Simulation summary

1. MnBaF₅ [P2₁2₁2₁]: r2SCAN+U 1D u_rms(Ba) at 0 K 0.040 Å, 1D u_rms(Mn) at 0 K 0.042 Å, 1D u_rms(F) at 0 K 0.067 Å
2. Al2SiO4F2 [Pnma]: r²SCAN 1D u_rms(Al) at 0 K 0.041 Å, 1D u_rms(Si) at 0 K 0.037 Å, 1D u_rms(O) at 0 K 0.049 Å, 1D u_rms(F) at 0 K 0.054 Å
3. cesium ozonide (CsO₃) [P2₁/c]: r²SCAN 1D u_rms(Cs) at 0 K 0.052 Å, 1D u_rms(O) at 0 K 0.090 Å
4. La₂CaSe₄ [P2/m]: r2SCAN+rVV10 1D u_rms(Ca) at 0 K 0.054 Å, 1D u_rms(La) at 0 K 0.038 Å, 1D u_rms(Se) at 0 K 0.045 Å
5. GaEu₃O₆ [Cmc2₁]: r²SCAN 1D u_rms(Eu) at 0 K 0.031 Å, 1D u_rms(Ga) at 0 K 0.037 Å, 1D u_rms(O) at 0 K 0.057 Å
6. Ba3NiSb2O9 [P63/mmc]: r2SCAN+U 1D u_rms(Ba) at 0 K 0.037 Å, 1D u_rms(Ni) at 0 K 0.040 Å, 1D u_rms(Sb) at 0 K 0.029 Å, 1D u_rms(O) at 0 K 0.061 Å
7. CaLiSb [Pnma]: r²SCAN 1D u_rms(Li) at 0 K 0.092 Å, 1D u_rms(Ca) at 0 K 0.055 Å, 1D u_rms(Sb) at 0 K 0.040 Å
8. Ni₃Ta₂S₈ [Pbam]: r²SCAN 1D u_rms(Ni) at 0 K 0.041 Å, 1D u_rms(Ta) at 0 K 0.029 Å, 1D u_rms(S) at 0 K 0.047 Å
9. PdCsF₃ [Pm-3m]: r²SCAN 1D u_rms(Cs) at 0 K 0.042 Å, 1D u_rms(Pd) at 0 K 0.035 Å, 1D u_rms(F) at 0 K 0.067 Å
10. AgCd2InS4 [I-42m]: r2SCAN+rVV10 1D u_rms(Ag) at 0 K 0.056 Å, 1D u_rms(Cd) at 0 K 0.048 Å, 1D u_rms(In) at 0 K 0.043 Å, 1D u_rms(S) at 0 K 0.054 Å
11. Sn₂Zn₂AsP₃ [C2]: r²SCAN 1D u_rms(Zn) at 0 K 0.047 Å, 1D u_rms(Sn) at 0 K 0.038 Å, 1D u_rms(As) at 0 K 0.041 Å, 1D u_rms(P) at 0 K 0.049 Å
12. Ta2V2C3 [C2/m]: r²SCAN 1D u_rms(Ta) at 0 K 0.026 Å, 1D u_rms(V) at 0 K 0.036 Å, 1D u_rms(C) at 0 K 0.049 Å
13. NdRh3B [Pm-3m]: r²SCAN 1D u_rms(Nd) at 0 K 0.032 Å, 1D u_rms(Rh) at 0 K 0.036 Å, 1D u_rms(B) at 0 K 0.059 Å
14. iron indium selenide (FeIn₂Se₄) [I-42m]: r2SCAN+rVV10 1D u_rms(Fe) at 0 K 0.050 Å, 1D u_rms(In) at 0 K 0.042 Å, 1D u_rms(Se) at 0 K 0.046 Å
15. tetragonal Ba2YCu3O6 [P4/mmm]: r²SCAN 1D u_rms(Ba) at 0 K 0.037 Å, 1D u_rms(Y) at 0 K 0.036 Å, 1D u_rms(Cu) at 0 K 0.043 Å, 1D u_rms(O) at 0 K 0.061 Å
16. Sr5(PO4)3F [P63/m]: r²SCAN 1D u_rms(Sr) at 0 K 0.041 Å, 1D u_rms(P) at 0 K 0.041 Å, 1D u_rms(O) at 0 K 0.062 Å, 1D u_rms(F) at 0 K 0.075 Å
17. SrSi₆ [Cmcm]: r²SCAN 1D u_rms(Sr) at 0 K 0.046 Å, 1D u_rms(Si) at 0 K 0.052 Å
18. TiAt2 [P-3m1]: r2SCAN+rVV10 1D u_rms(Ti) at 0 K 0.053 Å, 1D u_rms(At) at 0 K 0.039 Å
19. RhBO3 [R-3c]: r²SCAN 1D u_rms(Rh) at 0 K 0.028 Å, 1D u_rms(B) at 0 K 0.049 Å, 1D u_rms(O) at 0 K 0.050 Å
20. Ga4TiO8 [C2/m]: r²SCAN 1D u_rms(Ga) at 0 K 0.036 Å, 1D u_rms(Ti) at 0 K 0.042 Å, 1D u_rms(O) at 0 K 0.053 Å
21. Hg₂KRbAs₂ [P-3m1]: r2SCAN+rVV10 1D u_rms(Rb) at 0 K 0.054 Å, 1D u_rms(K) at 0 K 0.065 Å, 1D u_rms(Hg) at 0 K 0.040 Å, 1D u_rms(As) at 0 K 0.050 Å
22. NiGeF₆ [R-3]: r2SCAN+U 1D u_rms(Ni) at 0 K 0.040 Å, 1D u_rms(Ge) at 0 K 0.035 Å, 1D u_rms(F) at 0 K 0.060 Å
23. layered lithium niobite: r²SCAN 1D u_rms(Li) at 0 K 0.087 Å, 1D u_rms(Nb) at 0 K 0.028 Å, 1D u_rms(O) at 0 K 0.050 Å
24. taaffeite (Al₈BeMg₃O₁₆): r²SCAN 1D u_rms(Mg) at 0 K 0.047 Å, 1D u_rms(Be) at 0 K 0.057 Å, 1D u_rms(Al) at 0 K 0.041 Å, 1D u_rms(O) at 0 K 0.048 Å